{"formula": "RhBr2⁻ formation by electron attachment to gas-phase RhOBr2 with loss of a neutral oxygen atom", "xc": "r2SCAN-D4//ωB97X-D3(BJ)", "remark": "not checked against measurements", "thermodynamic energy threshold E_thr at 0 K [eV]": 0.86}
{"formula": "appearance of F⁺ from gaseous PtOF2 under electron impact (co-products: PtOF + 2 e⁻)", "xc": "ωB97M-V//ωB97X-D3(BJ)", "remark": "not checked against measurements; a ground state's spin is unsure", "thermodynamic energy threshold E_thr at 0 K [eV]": 19.96}
{"formula": "gas-phase dissociative ionization e⁻ + Zr(allyl)Cl3 → ZrCl3 + allyl⁺ + 2 e⁻", "xc": "B2GP-PLYP-D3(BJ)//ωB97X-D3(BJ)", "remark": "not checked against measurements", "thermodynamic energy threshold E_thr at 0 K [eV]": 10.82}
{"formula": "the gas-phase dissociative ionization e⁻ + LaCp2 → LaCp + Cp⁺ + 2 e⁻", "xc": "B2GP-PLYP-D3(BJ)//ωB97X-D3(BJ)", "remark": "not checked against measurements; a ground state's spin is unsure", "thermodynamic energy threshold E_thr at 0 K [eV]": 12.62}
{"formula": "gas-phase ion-pair formation e⁻ + GeCl3(dmp) → GeCl2(dmp)⁺ + Cl⁻ + e⁻", "case": "dmp: 3-dimethylaminopropyl", "xc": "B2GP-PLYP-D3(BJ)//ωB97X-D3(BJ)", "remark": "not checked against measurements", "thermodynamic energy threshold E_thr at 0 K [eV]": 5.47}
{"formula": "BBr⁻ formation by electron attachment to gas-phase BFBr with loss of a neutral fluorine atom", "xc": "B2GP-PLYP-D3(BJ)//ωB97X-D3(BJ)", "remark": "not checked against measurements", "thermodynamic energy threshold E_thr at 0 K [eV]": 5.36}
{"formula": "gas-phase dissociative ionization e⁻ + Mo(O)Me → MoO + CH3⁺ + 2 e⁻", "xc": "PBE0-D3(BJ)//ωB97X-D3(BJ)", "remark": "not checked against measurements", "thermodynamic energy threshold E_thr at 0 K [eV]": 12.79}
{"formula": "the gas-phase dissociative ionization e⁻ + Mn(MeCp)(CO) → Mn(MeCp)⁺ + CO + 2 e⁻", "xc": "B2GP-PLYP-D3(BJ)//ωB97X-D3(BJ)", "remark": "not checked against measurements; spin-contaminated", "thermodynamic energy threshold E_thr at 0 K [eV]": 6.97}
{"formula": "gas-phase ion-pair formation e⁻ + Mo(NtBu)F → MoF⁻ + NtBu⁺ (rearranged) + e⁻", "xc": "r2SCAN-D4//ωB97X-D3(BJ)", "remark": "not checked against measurements; a ground state's spin is unsure", "thermodynamic energy threshold E_thr at 0 K [eV]": 10.00}
{"formula": "gas-phase electron-impact dissociative ionization e + SiFBr2I → SiFBr2⁺ + I + 2e", "xc": "PBE0-D3(BJ)//ωB97X-D3(BJ)", "remark": "not checked against measurements", "thermodynamic energy threshold E_thr at 0 K [eV]": 11.07}
{"formula": "gas-phase dissociative ionization e⁻ + PGMEA → CH3OCH2CH(O)CH3⁺ (rearranged) + CH3CO + 2 e⁻", "case": "parent molecule: 1-methoxy-2-propyl acetate", "xc": "ωB97M-V//ωB97X-D3(BJ)", "thermodynamic energy threshold E_thr at 0 K [eV]": 9.82}
{"formula": "the gas-phase dissociative ionization e⁻ + ScEtCl2 → ScCl2 + C2H5⁺ + 2 e⁻", "xc": "CCSD(T)//ωB97X-D3(BJ)", "remark": "not checked against measurements", "thermodynamic energy threshold E_thr at 0 K [eV]": 11.33}